Computed values

Calculations on KZnP [P6₃/mmc, hexagonal] (+1% biaxial strain in the (0001) plane) with PBE+D4 yield a theoretical E_g (direct) of 0.913 eV.
Calculations on Ta₂NbN₃ [Imm2, orthorhombic] (+1.2% biaxial strain in the (001) plane) with r²SCAN yield an electronic density of states near the Fermi level (within about 0.4 eV) of 0.112 states/eV per atom, an E(ε) − E(0) of 6.166 meV per atom and a mean in-plane normal stress in the tension-positive convention of 7.298 GPa.
With PET-MAD-S 1.6 (machine-learned potential), we obtain for PdPtSbAs [P3m1, trigonal] an elastic modulus C44 of 14.54 GPa, a ν_H of 0.401, a longitudinal sound speed in the polycrystalline material of 3.631 km/s, a S-wave velocity of the polycrystalline material of 1.477 km/s and a θ_D from elastic constants of 185.6 K.
With PBEsol, we obtain for V₂RuFe [P4/mmm, tetragonal] (-1.6% biaxial strain in the (100) plane) a c lattice constant of 5.683 Å, a density of 8.827 g/cm3, a mean nearest-neighbour distance of 2.488 Å, a shortest Fe–neighbor distance in the first coordination shell of 2.465 Å, a longest Fe bond length in the first coordination shell of 2.465 Å and an ε_⊥ (normal to the (100) plane) of 1.885 %.
Calculations on Li2NbBiO6 [R-3] (+1.5% biaxial strain in the (0001) plane) with PBE yield an E(ε) − E(0) of 2.907 meV per atom and a mean in-plane normal stress in the tension-positive convention of 2.783 GPa.
With LDA, we obtain for In₃PAsSb [Imm2, orthorhombic] a density of 5.586 g/cm3, a mean nearest-neighbour distance of 2.612 Å, a lattice parameter along the a axis of 4.317 Å, a lattice parameter b of 4.317 Å, a c lattice constant of 18.25 Å and a mean distance between the indium site and the 4 closest atoms of 2.643 Å.
With LDA, we obtain for tr3-calcium disilicide (started as R-3m (form 1)) an electronic density of states near the Fermi level (within about 0.2 eV) of 0.250 states/eV per atom and an average Fermi velocity of 4.178 10⁵ m/s.
Calculations on Na₄Mn₄PAs₃ [Pmm2, orthorhombic] (no spin) with optB88-vdW yield a theoretical VBM–CBM gap of 0.0 eV.
Calculations on Fe₃Co₂Ni₇ [Pmmm, orthorhombic] with EAM (force field) yield a Hill-averaged shear modulus G_H of 65.72 GPa and a VRH-averaged elastic modulus E of 173.4 GPa.
Calculations on CdZnSn2O6 [R3] (on the lattice of CdZnGe2O6) with SCAN yield a theoretical VBM–CBM gap of 2.6 eV.
With PBEsol, we obtain for NbCr [R3̄m, rhombohedral] a mean atomic volume of 15 A^3/atom.
With HSE06@PBE, we obtain for a two-dimensional crystal of Sn₂S₃Se (remark: doubtful) an electron affinity χ of 5.3 eV.